| Compound | Symmetry | System | Method | Remark | Result |
|---|---|---|---|---|---|
| tetragonal Ga3La2Ca | #123 | uniaxially strained by -1.2% along [001] | r2SCAN | - | density of states within about 0.2 eV of the Fermi level 0.647 states/eV per atom; energy relative to the unstrained cell 0.185 meV/atom; uniaxial stress, positive in tension -0.499 GPa |
| trigonal IrBaSiO6 | #149 | uniaxially strained by -2% along [11-20] | optB86b-vdW | - | density of states within about 0.2 eV of the Fermi level 0.649 states/eV per atom; spin polarisation near the Fermi level 28.26 %; largest spin moment on one atom 0.767 μB |
| monoclinic Al2Ag2Mg | #12 | +3.6% equibiaxial strain in (001), other strain components zero | r2SCAN | - | density of states within about 0.2 eV of the Fermi level 0.234 states/eV per atom; mean in-plane stress, positive in tension 6.555 GPa |
| trigonal AlSrSi2 | #164 | - | HSE06 | doubtful | density of states within about 0.2 eV of the Fermi level 0.147 states/eV per atom |
| Zr3W | Immm | - | HSE06 | - | density of states within about 0.2 eV of the Fermi level 0.725 states/eV per atom; mean Fermi velocity 4.620 10⁵ m/s |
| orthorhombic Ag3Pd5 | #65 | - | HISS | - | density of states within about 0.2 eV of the Fermi level 0.391 states/eV per atom |
| hexagonal ZnLuMg | #189 | fixed MgLaZn cell | r²SCAN+SOC | - | density of states within about 0.2 eV of the Fermi level 0.740 states/eV per atom |
| tetragonal Zn2LaMg2 | #139 | - | vdW-DF2 | - | density of states within about 0.2 eV of the Fermi level 0.904 states/eV per atom |
| tetragonal NbTaGe | #107 | - | AM05 | - | density of states within about 0.2 eV of the Fermi level 0.537 states/eV per atom; mean Fermi velocity 4.790 10⁵ m/s |
| cubic CuPt7 | #225 | - | LAK | doubtful | density of states within about 0.2 eV of the Fermi level 1.236 states/eV per atom |
| tetragonal RhCo4 | #87 | biaxial ε_∥ = +2%, (001) plane | r2SCAN | - | density of states within about 0.2 eV of the Fermi level 0.773 states/eV per atom; spin polarisation near the Fermi level -62.58 %; largest spin moment on one atom 2.027 μB; energy relative to the unstrained cell 5.093 meV/atom |
| 1T-hafnium(IV) telluride | #164 | external pressure of 0.5 GPa | rev-vdW-DF2 | - | density of states within about 0.2 eV of the Fermi level 0.221 states/eV per atom; mean Fermi velocity 4.029 10⁵ m/s |
| MnP-type palladium monosilicide | #62 | -3% equibiaxial strain in (001), other strain components zero | optB88-vdW | - | density of states within about 0.2 eV of the Fermi level 0.274 states/eV per atom; energy relative to the unstrained cell 27.78 meV/atom; mean in-plane stress, positive in tension -10.48 GPa |
| tetragonal AlAg2LaMg | #119 | - | r2SCAN | - | density of states within about 0.2 eV of the Fermi level 0.773 states/eV per atom |
| hexagonal InAuTi4C2 | #187 | - | HISS | doubtful: the average over energy may be far from the value at the Fermi level itself, and can even change the other way | density of states within about 0.2 eV of the Fermi level 0.487 states/eV per atom |
| trigonal Ge3S2Se4 | #164 | - | rVV10 | - | density of states within about 0.2 eV of the Fermi level 0.295 states/eV per atom |
| monoclinic TiNbTaSi6 | #3 | - | HSE06 | - | density of states within about 0.2 eV of the Fermi level 0.195 states/eV per atom |
| VTi3Si2Ge2 | Pm | on the lattice of ZrTi3Si2Ge2 | rMS-RPBEl | - | density of states within about 0.2 eV of the Fermi level 0.632 states/eV per atom |
| YTa2Ni2 | I4/mmm | - | r²SCAN+rVV10 | - | density of states within about 0.2 eV of the Fermi level 1.332 states/eV per atom |
| tetragonal Zn2NbTi | #123 | - | PBEsol | - | density of states within about 0.2 eV of the Fermi level 0.699 states/eV per atom; mean Fermi velocity 3.918 10⁵ m/s; shear modulus (Hill average) 62.48 GPa; Young's modulus (Hill average) 163.5 GPa; elastic constant C11 202.5 GPa; elastic constant C12 106.6 GPa |
| rhombohedral Cu2LaMg | #166 | - | PBEsol | - | density of states within about 0.2 eV of the Fermi level 0.703 states/eV per atom; mean Fermi velocity 4.570 10⁵ m/s; Drude plasma energy (mean over directions) 4.873 eV; Drude plasma energy (in the basal plane) 5.504 eV; resistivity times mean free path, ρλ (mean over directions) 11.36 10⁻¹⁶ Ω m²; resistivity times mean free path, ρλ (in the basal plane) 9.035 10⁻¹⁶ Ω m² |
| orthorhombic In2TiY2 | #71 | - | LDA | - | density of states within about 0.2 eV of the Fermi level 1.287 states/eV per atom; spin polarisation near the Fermi level 8.69 %; largest spin moment on one atom 0.712 μB |
| tetragonal ordered Ba2Sb0.5P0.5 | #123 | - | LDA | - | density of states within about 0.2 eV of the Fermi level 0.738 states/eV per atom |
| AgGaSe2 | R-3m | - | rMS-RPBEl | - | density of states within about 0.2 eV of the Fermi level 0.313 states/eV per atom; mean Fermi velocity 4.581 10⁵ m/s |